| Crystal | Symmetry | Functional | Result |
|---|---|---|---|
| C8H4O4Sn | C2 | HSE06 | calculated minimum direct band gap 3.45 eV; calculated band gap with SOC 3.42 eV; calculated lowest direct energy gap with spin–orbit effects 3.44 eV |
| ScGe | Pnma | r2SCAN | g(EF) 0.42 per eV per atom |